First-principles data

pristine NiAl(110), surface Al atom (bonded to 6 Ni and 2 Al, and to N of the adsorbate; 0.2 Å above the adsorbate-free surface's top heavy atom) beside intact adsorbed EtNH2, adsorbate coverage of 1.08 per nm² by r2SCAN+rVV10 => shortest bond length Al-Ni 2.51 Å, longest bond length Al-Ni 2.68 Å, bond length Al-Al 2.88 Å, bond length Al-N (to the adsorbate) 2.06 Å